First-principles data

Zn2SnO4 (P4122) with a 3.12% Ce fraction on the Zn sublattice (7.7×10²⁰ cm⁻³), dopants: neutral and periodic, site neighbors: 4 O, lattice: undoped r2SCAN, SOC: off
functional: r2SCAN
remark: not checked against measurements; the relaxation didn't fully converge; one dopant per cell can't show mixed charge states
number of free electrons per dopant: 1

GaAlAs2 (P-4m2) with Si on 3.12% of the Ga sites (3.4×10²⁰ cm⁻³), ordered alloy, periodic array of neutral dopants, at the undoped r2SCAN lattice, no spin-orbit coupling
functional: TASK on r2SCAN geometries
remark: not checked against measurements
number of free electrons per dopant: 1

wurtzite CdS (P6₃mc) containing 1.2×10²¹ cm⁻³ of Al on the Cd site (6.25% substitution), ordered neutral dopants, r2SCAN+rVV10 lattice parameters of the pristine host, spin-orbit coupling neglected
functional: r2SCAN
remark: not checked against measurements
number of free electrons per dopant: 1

Y-doped ZnO (P63mc, 1.39% of Zn sites substituted, 5.9×10²⁰ cm⁻³), periodically repeated neutral dopants, lattice constants fixed at the undoped r2SCAN values, no SOC
functional: TASK on r2SCAN geometries
remark: not checked against measurements
number of free electrons per dopant: 1

cubic SrTiO3 (Pm-3m) with Nb/(Nb+Ti) = 12.5% (2.1×10²¹ cm⁻³), periodically repeated neutral dopants, lattice constants fixed at the undoped r2SCAN values, no SOC
functional: LAK on r2SCAN geometries
remark: not checked against measurements; forms that distort the whole host were lower
number of free electrons per dopant: 1

cubic SrTiO3 (Pm-3m) with Ta/(Ta+Ti) = 6.25% (1.0×10²¹ cm⁻³), periodically repeated neutral dopants, lattice constants fixed at the undoped r2SCAN values, no SOC
functional: TASK on r2SCAN geometries
remark: not checked against measurements; forms that distort the whole host were lower
number of free electrons per dopant: 1

Ge-substituted R3m InGaZnO4 (Ga-site fraction 4%, dopant density 4.9×10²⁰ cm⁻³), crystalline, Ga and Zn in distinct layers, ordered neutral dopants, lattice constants fixed at pristine r2SCAN values, SOC neglected
functional: r2SCAN
remark: not checked against measurements
number of free electrons per dopant: 1

In2O3 (Ia-3) with H on 1.04% of the O sites (4.8×10²⁰ cm⁻³), periodic array of neutral dopants, at the undoped r2SCAN lattice, no spin-orbit coupling
functional: TASK on r2SCAN geometries
remark: not checked against measurements
number of free electrons per dopant: 1

ZnTe (F-43m) with Al on 1.56% of the Zn sites (2.8×10²⁰ cm⁻³), periodic array of neutral dopants, at the undoped r2SCAN+rVV10 lattice, no spin-orbit coupling
functional: LAK on r2SCAN geometries
remark: not checked against measurements
number of free electrons per dopant: 1

P-4m2 GaAlAs2 doped with 1.4×10²¹ cm⁻³ Te (6.25% of the As sites), ordered alloy supercell, periodic charge-neutral doping, pristine r2SCAN lattice constants, SOC not included
functional: r2SCAN
remark: not checked against measurements
number of free electrons per dopant: 1

Zn2SnO4 (P4122) with 6.25% Ti substitution for Zn (1.5×10²¹ cm⁻³), periodically repeated neutral dopants, site with 6 O neighbors and point symmetry 2, r2SCAN lattice constants of the pristine host, no SOC
functional: TASK on r2SCAN geometries
remark: not checked against measurements; one dopant per cell can't show mixed charge states
number of free electrons per dopant: 1

Pmc21 MgZnO2 doped with 1.3×10^21 cm^-3 Ga on Zn sites (6.25% substitution), ordered alloy supercell, periodic charge-neutral doping, pristine r2SCAN lattice constants, SOC not included
functional: TASK on r2SCAN geometries
remark: not checked against measurements
number of free electrons per dopant: 1

wurtzite CdS (P63mc) with Cl on 1.39% of the S sites (2.8×10²⁰ cm⁻³), periodic array of neutral dopants, at the undoped r2SCAN+rVV10 lattice, no spin-orbit coupling
functional: LAK on r2SCAN geometries
remark: not checked against measurements
number of free electrons per dopant: 1

Ta_Ga-doped α-Ga2O3 (R-3c) at 6.25% Ga-site occupancy (2.6×10^21 cm^-3), periodically repeated neutral dopants, lattice constants fixed at the undoped r2SCAN values, no SOC
functional: TASK on r2SCAN geometries
remark: not checked against measurements; one dopant per cell can't show mixed charge states; dopant states pin the Fermi level, so the carrier count is an estimate
number of free electrons per dopant: 0.10

W-substituted R3m InGaZnO4 (Ga-site fraction 6.25%, dopant density 7.7×10²⁰ cm⁻³), separate Ga and Zn layers, neutral dopants (periodic supercell), pristine r2SCAN lattice, site symmetry 3m, spin-orbit coupling excluded
functional: r2SCAN
remark: not checked against measurements; another form is close in energy, and other methods may prefer it; one dopant per cell can't show mixed charge states
number of free electrons per dopant: 1

GaSb (F-43m) with 6.25% of the Sb atoms replaced by S (1.1×10²¹ cm⁻³), ordered neutral dopants, r2SCAN+rVV10 lattice parameters of the pristine host, spin-orbit coupling neglected
functional: r2SCAN
remark: not checked against measurements
number of free electrons per dopant: 1

ZnO (P63mc) with Nb on 1.39% of the Zn sites (5.9×10²⁰ cm⁻³), periodic array of neutral dopants, at the undoped r2SCAN lattice, site symmetry m, no spin-orbit coupling
functional: r2SCAN
remark: not checked against measurements; another form is close in energy, and other methods may prefer it; one dopant per cell can't show mixed charge states
number of free electrons per dopant: 2

cubic BN (F-43m) with Si/(Si+B) = 1.56% (1.3×10²¹ cm⁻³), periodically repeated neutral dopants, lattice constants fixed at the undoped r2SCAN values, no SOC
functional: LAK on r2SCAN geometries
remark: not checked against measurements
number of free electrons per dopant: 1

InGaZnO4 (R3m) with W on 4% of the In sites (4.9×10²⁰ cm⁻³), crystal with Ga and Zn in separate layers, periodic array of neutral dopants, at the undoped r2SCAN lattice, site symmetry 3m, no spin-orbit coupling
functional: r2SCAN
remark: not checked against measurements; one dopant per cell can't show mixed charge states; dopant states pin the Fermi level, so the carrier count is an estimate
number of free electrons per dopant: 0.72

Zn2SnO4 (P4122) with Ce on 6.25% of the Zn sites (1.5×10²¹ cm⁻³), periodic array of neutral dopants, site beside 4 O, at the undoped r2SCAN lattice, site symmetry 2, no spin-orbit coupling
functional: LAK on r2SCAN geometries
remark: not checked against measurements; one dopant per cell can't show mixed charge states
number of free electrons per dopant: 1

GaP:S (F-43m, N_S = 7.7×10²⁰ cm⁻³, 3.12% of P sites), periodically repeated neutral dopants, lattice constants fixed at the undoped r2SCAN values, no SOC
functional: TASK on r2SCAN geometries
remark: not checked against measurements
number of free electrons per dopant: 1